{"compound": "Al3BN2P2", "space_group": "P-4m2", "method": "HSE06", "calculated energy band gap [eV]": 1.13}
{"compound": "Zn2N", "space_group": "Pnnm", "system": "fixed Co2N cell", "method": "r2SCAN", "lowest zone-center optical phonon frequency (negative if imaginary) [1/cm]": -110.1}